{"formula": "polar orthorhombic (Pca21) ZrO2 with Sc on 6.25% of the cation sites and Ta on 6.25% of the cation sites", "case": "stress-free, one quasi-random Zr28Sc2Ta2O64 cell, lowest unconstrained path found for polarization reversal in 32 formula units", "xc": "DFT (PBEsol)", "remark": "not checked against measurements", "switching barrier [meV per formula unit]": 41.2}
{"formula": "Pca2_1 Hf0.5Zr0.5O2:Ge with 6.25% Ge on the cation sublattice and 1.56% uncompensated O vacancies on the O sublattice", "case": "0 GPa, one Hf15Zr15Ge2O63 quasirandom supercell, spatially uniform +P to −P switching, cross-plane oxygen motion through Pbcm", "xc": "r2SCAN+rVV10", "remark": "not checked against measurements", "switching barrier [meV per formula unit]": 146.2, "energy of the reversed state relative to the start, with the dopants left in place [meV per formula unit]": 6.4, "spontaneous polarization (half the charge switched along c) [μC/cm²]": 72.6}
{"formula": "Hf0.5Zr0.5O2:Ce (Pca2₁, Ce on 25% of cation sites)", "case": "stress-free, single Hf12Zr12Ce8O64 special quasirandom structure, collective polarization reversal through the nonpolar tetragonal intermediate", "xc": "DFT (PBEsol)", "remark": "not checked against measurements", "switching barrier [meV per formula unit]": 10.6, "energy of the reversed state relative to the start, with the dopants left in place [meV per formula unit]": -2.2, "spontaneous polarization (half the charge switched along c) [μC/cm²]": 38.9}
{"formula": "wurtzite-structure GaN with 8.33% of its cation sites occupied by Lu", "case": "(0001) layer under equibiaxial strain of +2%, one Ga44Lu4N48 special quasi-random cell, domain-wall-free polarity inversion through the h-BN-like layered structure", "xc": "r2SCAN+rVV10", "remark": "not checked against measurements", "switching barrier [meV per formula unit]": 418.3, "energy of the reversed state relative to the start, with the dopants left in place [meV per formula unit]": 0.1, "spontaneous polarization (half the charge switched along c) [μC/cm²]": 120.6}
{"formula": "wurtzite-structure GaN with 4.17% of its cation sites occupied by B", "case": "(0001) epitaxial film, -3% biaxial strain, alloy modeled by one Ga46B2N48 SQS, polarization reversal of 48 formula units along the lowest path found without constraints", "xc": "DFT (r2SCAN)", "remark": "not checked against measurements", "switching barrier [meV per formula unit]": 122.9}
{"formula": "polar Pca2₁ phase of Hf0.5Zr0.5O2 with 6.25 cat.% Y and compensating vacancies on 1.56% of O sites", "case": "(111) epitaxial film, +2% biaxial strain, alloy modeled by one Hf15Zr15Y2O63 SQS, polarization reversal of 32 formula units along the lowest path found without constraints", "xc": "DFT (LDA)", "remark": "not checked against measurements", "switching barrier [meV per formula unit]": 16.6}
{"formula": "wurtzite-structure AlN with 16.7% of its cation sites occupied by Lu", "case": "(0001) epitaxial film, +3% biaxial strain, alloy modeled by one Al40Lu8N48 SQS, polarization reversal of 48 formula units along the lowest path found without constraints", "xc": "HSE06 on r2SCAN+rVV10 geometries", "remark": "not checked against measurements", "switching barrier [meV per formula unit]": 59.4}
{"formula": "polar Pca2₁ phase of Hf0.5Zr0.5O2 with 12.5 cat.% Sc and compensating vacancies on 3.12% of O sites", "case": "zero stress, single Hf14Zr14Sc4O62 SQS, lowest-energy unconstrained switching path found, 32 f.u. reversed", "xc": "DFT (PBEsol)", "remark": "not checked against measurements", "switching barrier [meV per formula unit]": 19.3}